Calculated properties

r²SCAN run on monoclinic HfGe2 (C2/c), Ga_{Ge} defect (6-fold site), 1/20 substitution finished: lattice parameter a = 3.776 Å, length of lattice vector b = 15.04 Å, length of lattice vector c = 3.751 Å, average distance from the impurity site to the 6 nearest atoms = 2.692 Å, lattice volume change on a per-atom basis = -0.191 %
HSE run on tetragonal Cs2CaCl2I2 (I4/mmm) finished: lattice parameter a = 5.507 Å, length of lattice vector c = 19.38 Å, mass density = 3.562 g/cm³, average nearest-neighbor distance ⟨dNN⟩ = 3.158 Å, shortest interatomic distance = 2.754 Å
r²SCAN run on A15 Nb3Sn (Pm-3n), Ti_{Nb} defect, 1/24 substitution finished: lattice parameter a = 5.301 Å, lattice volume change on a per-atom basis = -0.200 %
GGA-PBEsol run on Mn3Fe2Co (Cmm2) finished: lattice parameter a = 2.726 Å, length of lattice vector b = 3.937 Å, length of lattice vector c = 11.93 Å, mass density = 8.702 g/cm³, average nearest-neighbor distance ⟨dNN⟩ = 2.386 Å, shortest interatomic distance = 2.368 Å